GGA-PBEsol predicts that strontium yttrium silver selenide (Sr$_2$YAgSe$_4$) in #10 has a mean electron mass of 0.41 m_e.
r2SCAN meta-GGA predicts that the (100) orthorhombic CdSnO$_3$ surface (5.6 Å slab) has an electron affinity of 4.90 eV.
HSE06 hybrid DFT predicts that barium indium rhenium oxide (Ba$_2$InReO$_6$) in #225 has a largest spin moment on one atom of 1.619 μB.
rVV10 predicts that palladium nickel selenide (Pd$_3$NiSe$_8$) in #12 has an energy of formation of -0.26 eV/atom.